According to OFR2, Ti<sub>2</sub>Rh<sub>4</sub>SiGe [#65] ((001)-plane biaxial strain: -0.75%) has an average volume per atom of 14 A^3/atom.
At the PET-MAD-S 1.6 (machine-learned potential) level, GaAl<sub>2</sub>BN<sub>4</sub> [#82] shows a frequency of the lowest Γ-point optical mode (negative values denote imaginary frequencies) of 289.3 cm^-1.
According to HSE12, TaCrC [P3m1] has a DOS within ~0.2 eV of E<sub>F</sub> of 0.259 states/eV per atom and a mean Fermi speed of 6.127 10⁵ m/s.
According to MS1, CaZn2Al2Se6 [P1] has a directional harmonic mean hole mass ⟨1/m<sub>h</sub>*⟩⁻¹ of 1.125 m₀.
According to DFT-PBEsol, L10 PtPd has an average volume per atom of 15 A^3/atom.
According to DFT-PBEsol, GaBP2 [P3m1] has a B<sub>0</sub> of 112 GPa.
At the PET-MAD-S 1.6 (machine-learned potential) level, InAl<sub>3</sub>P<sub>2</sub>SbAs [#38] shows a ΔE<sub>f</sub> of -0.4 eV atom⁻¹.
According to DFT-HSE06, tetragonal barium dioxide [#139] ((110)-plane biaxial strain: -3%) has an a-axis lattice constant of 3.787 Å, a lattice parameter c of 6.653 Å, a density of 5.901 g/cm³, an average nearest-neighbor distance ⟨d<sub>NN</sub>⟩ of 1.838 Å, a shortest bond length from Ba to its first coordination sphere of 2.597 Å and a distance from barium to the furthest atom in its first coordination sphere of 2.840 Å. Experimentally, unstrained BaO2 (tetragonal, I4/mmm) has a = 5.351 Å and a density of 5.43 g/cm³.
At the MN12-SX level, AlPSe<sub>4</sub> [#82] shows a theoretical E<sub>g</sub>^dir of 2.745 eV.
According to DFT-r2SCAN, Fr<sub>2</sub>AsCl<sub>5</sub> [#107] has a ΔE<sub>f</sub> of -1.6 eV atom⁻¹.
According to DFT (LDA), YGa<sub>3</sub>N<sub>4</sub> [#25] has a theoretical energy gap of 1.5 eV.
At the DFT-PBEsol level, Rb<sub>2</sub>PbZnF<sub>6</sub> [#225] (P = 7.5 GPa) shows a static dielectric constant ε<sub>0</sub> of 13.
According to DFT-HSE06, SrIr<sub>2</sub>As<sub>2</sub> [#139] has a DOS within ~0.2 eV of E<sub>F</sub> of 0.327 states/eV per atom.
At the DFT-PBEsol level, Ca<sub>2</sub>SnSiAs<sub>4</sub> [#82] shows a ΔE<sub>f</sub> of -0.5 eV atom⁻¹.
According to DFT-HSE06, wolframite-type scandium orthotantalate (under uniaxial strain of +2% in the [100] direction, other dimensions fixed) has a theoretical energy gap of 5.7 eV.
According to DFT-HSE06, Ti<sub>5</sub>MoAu<sub>2</sub> [#115] has a ΔE<sub>f</sub> of -0.3 eV atom⁻¹.